Computed values

tetragonal Pd7Ti (space group I4/mmm, #139) was studied in HSE06 (remark: without LO-TO splitting), where its highest-frequency Γ mode without LO–TO splitting equals 226 1/cm. Within PBEsol, BaMnSn (space group P4/nmm) is found to have an atomic volume of 28.9 Å^3/atom. Within optPBE-vdW, tetragonal ZnCdMg2O4 (space group P-4m2, #115) is found to have an atomic volume of 13.3 Å^3/atom. Within HSE06, orthorhombic AuPtAg10 (space group Fmmm, #69) ((100) in-plane biaxial strain of -1.5%) is found to have a near-Fermi-level density of states (DOS, window half-width ≈ 0.4 eV) of 0.226 states/eV per atom, an energy relative to the unstrained structure of 3.313 meV atom⁻¹ and an average of the two in-plane principal stresses (tension taken as positive) of -2.149 GPa. Within HISS, trigonal BaSi2 (space group P-3m1, #164) is found to have a minimum optical phonon frequency ω_min at the Γ point (imaginary modes negative) of 141.1 1/cm. Within r2SCAN+D3(BJ), trigonal MoHfS3Te (space group P3m1, #156) (under 1 GPa pressure) is found to have an atomic volume of 20.8 Å^3/atom. Within PBEsol, monoclinic CdZn3O2S2 (space group C2, #5) ((001) in-plane biaxial strain of +3%) is found to have an atomic volume of 16.5 Å^3/atom. Within HSE12, cubic Sr3GeO5 (space group P-43m, #215) (lattice parameters set to Ba3GeO5 values) is found to have a theoretical smallest valence-to-conduction band gap at the same k-point of 3.922 eV. Within PBEsol, cubic Cu4RhCa (space group F-43m, #216) (lattice parameters set to CaAgCu4 values) is found to have an electron-phonon coupling constant λ of 0.282 and a conduction-electron mean free path at 300 K of 5.549 nm. Within B3LYP, trigonal Bi4As2Se3 (space group P-3m1, #164) (uniaxial strain ∥ [1-100]: -3%, transverse dimensions constant) is found to have a theoretical smallest valence-to-conduction band gap at the same k-point of 1.104 eV. Within r²SCAN, orthorhombic Ba2P (space group Pnnm, #58) is found to have a minimum optical phonon frequency ω_min at the Γ point (imaginary modes negative) of 19.18 1/cm. Within PET-OMAD-S (machine-learned potential), ZnAlPSe (space group R3m) (+2.4% biaxial strain in the (0001) plane, other dimensions held) is found to have an energy relative to the unstrained structure of 12.88 meV atom⁻¹ and an average of the two in-plane principal stresses (tension taken as positive) of 3.833 GPa. tetragonal Zn2PdMg3 (space group P4/mmm, #123) was studied in LDA, where its near-Fermi-level density of states (DOS, window half-width ≈ 0.2 eV) equals 0.284 states/eV per atom. Hf2SnPtS8 (space group P3m1) was studied in HSE06, where its theoretical energy band gap equals 1.54 eV. rhombohedral Bi2Te3 (space group R-3m, #166) (ε_[11-20] = +1.5%, uniaxial) was studied in HSE06+D3(BJ), where its theoretical smallest valence-to-conduction band gap at the same k-point equals 0.547 eV, its energy relative to the unstrained structure equals 1.223 meV atom⁻¹ and its applied uniaxial stress (σ > 0 for tension) equals 0.793 GPa. Measurements on unstrained Bi2Te3 (R-3m) find a smallest direct gap of 0.18 eV. rhombohedral Sn3Ge2SiN8 (space group R3m, #160) (under 3 GPa pressure) was studied in optPBE-vdW, where its atomic volume equals 11.5 Å^3/atom.